Calculations on P impurity at the bcc W Σ5 (310)[001] symmetric tilt GB (1.26 at/nm² of solute) with r²SCAN (remark: this method missed its lab check) yield a minimum segregation energy over all sites, relative to the most stable bulk W site (negative if bound) of -2.84 eV.